First-principles data

| Crystal | Symmetry | Functional | Plasma frequency [eV] | Rms Fermi velocity [×10⁵ m/s] | Resistivity times mean free path [×10⁻¹⁶ Ω m²] | Lowest plasma frequency [eV] | Highest plasma frequency [eV] | Resistivity times mean free path along best axis [×10⁻¹⁶ Ω m²] |
|---|---|---|---|---|---|---|---|---|
| SrCaN | #12 | r²SCAN+rVV10 | 2.66 | 5.07 | 35.4 | 0.90 | 3.24 | 23.5 |
| Ba4MgAg3 | #25 | DFT (r2SCAN) | 2.83 | 4.05 | 26.8 | 1.91 | 3.51 | 18.3 |
| Sc6IrPd5 | #65 | DFT (r2SCAN) | 5.53 | 6.03 | 9.94 | 5.37 | 5.66 | 9.29 |
| La2Au12Si7 | P-3 | DFT (r2SCAN) | 3.29 | 5.23 | 25.4 | 2.89 | 3.96 | 18.1 |
| Nb2NiAu | #123 | DFT (r2SCAN) | 5.81 | 5.47 | 8.82 | 4.84 | 6.24 | 7.39 |
| MgAg6In2 | #136 | DFT (r2SCAN) | 7.05 | 11.4 | 11.7 | 6.95 | 7.10 | 11.6 |
| Ca4Ag3Bi8 | #115 | r²SCAN+rVV10 | 4.32 | 6.12 | 18.0 | 2.69 | 4.94 | 14.5 |
| Ca2Ni3AgSb4 | #115 | DFT (r2SCAN) | 3.81 | 5.60 | 19.9 | 3.19 | 4.09 | 17.1 |
| LaMg9Zn2 | I41/amd | DFT (r2SCAN) | 2.98 | 4.43 | 27.1 | 2.79 | 3.32 | 23.6 |
| MgHfB4 | #71 | DFT (r2SCAN) | 4.65 | 6.45 | 15.5 | 4.39 | 4.79 | 14.8 |
| Hf4AgIn | #65 | DFT (r2SCAN) | 3.31 | 3.68 | 17.9 | 2.78 | 3.59 | 15.6 |
| Sr4AgZn | #123 | DFT (r2SCAN) | 3.62 | 4.53 | 18.9 | 3.43 | 3.98 | 18.9 |